We ran r2SCAN meta-GGA on a sheet of In2TeSe and found that its lattice parameter a is 4.193 Å, its unit-cell parameter b is 21.70 Å, its average nearest-neighbour interatomic distance is 2.718 Å, its thickness between the outermost atoms is 5.705 Å and its In–neighbour distance averaged over the 4 closest atoms is 2.765 Å.
We ran PET-OMat-S (machine-learned potential) on the (112̄0) surface of rhombohedral In₂GaAl₂P₅ (R3m) (6.0 Å thick layer) and found that its surface formation energy is 0.72 J/m^2.
We ran GGA-PBEsol on the (1 0 0) surface of lautite (CuAsS) (11.3 Å thick layer) and found that its IP is 4.36 eV.
We ran GGA-PBEsol on Fe_Ni (9-fold site) in hexagonal Ni₂Al₅ (P6₃/mmc) (1-in-8 replacement) and found that its density of states N(E) averaged over approximately E_F ± 0.4 eV is 0.352 states/eV per atom.
When a neutral Ga-on-Se antisite in a sheet of GaSe (36-atom cell) is calculated with DFT-LDA (remark: doubtful), the workfunction is 4.95 eV.
When SnBi (I-4m2) is calculated with GGA-PBEsol, the V/N is 30.0 Å³ per atom.
When neutral S_W (next to 5 S and 1 Se) in a sheet of W₂MoS₅Se (27-atom host supercell) is calculated with r²SCAN+D3(BJ) (remark: doubtful), the IP is 5.35 eV.
When a neutral S vacancy (site 1 of 3) in Zn2SSe (P3m1) (36-atom cell, from the pure elements) is calculated with DFT-LDA (remark: doubtful: it includes the strain energy of another functional's geometry), the defect formation energy is 4.56 eV.
We ran PBEsol+D3(BJ) on 2H-GaS (remark: doubtful: it includes the strain energy of another functional's geometry) and found that its formation energy from the elements is -0.73 eV/atom. When it is measured, the formation enthalpy is -209.2 kJ/mol (hexagonal, 298 K).
When the (1 0 0) surface of tetragonal Ru₂IrCo (I4/mmm) (3.7 Å thick layer) is calculated with GGA-PBE, the workfunction is 5.00 eV.
When the (11-20) surface of InGaAs2 (P3m1) (10.3 Å film) is calculated with HSE06 hybrid DFT, the IP is 5.37 eV.
We ran GGA-PBE on a neutral Mn vacancy in spinel MnCr2S4 (Fd-3m) (28-atom cell, from the pure elements) (remark: not the ground state) and found that its defect formation energy is 1.48 eV.
When the (0 0 1) surface of cubic MnS₂ (Fd3̄m) (7.0 Å thick layer) is calculated with GGA-PBEsol, the average nearest-neighbour interatomic distance is 2.233 Å, the slab thickness d between the centres of the outermost atoms is 4.624 Å and the shortest interatomic distance is 2.185 Å.
When tetragonal ZrAs₂S₆ (P4₂/m) is calculated with PET-OMAD-S (machine-learned potential), the formation energy from the elements is -0.47 eV/atom.
When the (100) surface of SrAl4 (I4/mmm) (11.0 Å film) is calculated with GGA-PBEsol, the density of states N(E) averaged over approximately E_F ± 0.2 eV is 0.389 states/eV per atom.
We ran DFT-LDA on neutral Vac_Te (site 4 of 6) in monoclinic ScSb₃Te₆ (Cm) (30-atom supercell, referenced to the pure elements) (remark: doubtful: it includes the strain energy of another functional's geometry) and found that its defect formation energy is 1.46 eV.
When trigonal Si₂GeSn (P3m1) is calculated with AM05 (remark: doubtful: it includes the strain energy of another functional's geometry), the formation energy from the elements is 0.13 eV/atom.
When orthorhombic Ru₂PAs (Pmc2₁) is calculated with MACE-MPA-0 (machine-learned potential), the bulk modulus K is 164 GPa.
When the (112̄0) surface of rhombohedral In₃Al₂As₂Sb₃ (R3m) (6.7 Å thick layer) is calculated with revPBE+D3(BJ), the calculated band-gap energy is 0.44 eV.
We ran GGA-PBE on the (1 0 0) surface of tetragonal ZrO₂ (P4₂/nmc) (9.0 Å thick layer) and found that its IP is 5.08 eV.
When the (0 0 1) surface of orthorhombic LuAgSe₂ (P2₁2₁2₁) (13.4 Å thick layer) is calculated with HSE06@PBE, the calculated lowest direct band-gap energy E_dir is 2.295 eV.
When Mg2SnSiO6 (R3) is calculated with MACE-MPA-0 (machine-learned potential), the Voigt–Reuss–Hill shear modulus is 84.70 GPa, the polycrystalline Young's modulus (Hill) is 214.9 GPa, the maximum zone-centre vibrational frequency of the computational cell is 679.3 1/cm, the ΔE_mix vs. R3̄ MgSiO₃ and R3̄ MgSnO₃ is 44.34 meV atom⁻¹, the isotropic Poisson ratio (VRH) is 0.269 and the longitudinal sound speed in the polycrystalline material is 7.567 km/s.
We ran HSE06 hybrid DFT on the (1 1 0) surface of thortveitite-type Zn₂V₂O₇ (15.1 Å thick layer) and found that its IP is 8.52 eV.
When the (0001) surface of trigonal MoGaSi (P3₂12) (13.2 Å thick layer) is calculated with RPBE, the workfunction is 3.99 eV.